## In6AuNiPd4 (I4/mmm)
hybrid DFT (HSE06) results
density of states within about 0.4 eV of the Fermi level: 0.233 states/eV per atom